First-principles data

1. pristine (100) surface of TiN, bis(acetylacetonato)dicarbonylruthenium adsorbed on a full inhibitor layer of aniline (bound by aniline → C6H6N* + ½ H2; 4.5 per nm²), less one molecule per cell,, 1.78 nm² cell: r2SCAN+rVV10 shortest O–H distance between the molecule and an inhibitor (O in the molecule, H in the inhibitor) 2.28 Å, z(Ru, precursor) − z(top heavy atom, undisturbed layer) 1.8 Å, net Bader charge of the adsorbed molecule -0.05 e